Computed values

Within DFT-HSE06, Mg on Ge's site in diamond-cubic Ge in Fd-3m (at the measured lattice, charge -1, spin 1/2, about Cs symmetry, nucleus: Ge with 4 Ge at 2.44 to 2.46 Å, 6.32 Å from the atom with the most spin, mean of 2 alike) (remark: not fully relaxed; probably depends on the cell's size; sensitive to the k-mesh; the isotropic part lacks core polarization) is found to have a ⁷³Ge isotropic HF parameter a of -1.01 MHz and a ⁷³Ge anisotropic hf coupling A<sub>aniso</sub> (A∥ = A<sub>iso</sub> + 2A_aniso) of -1.51 MHz.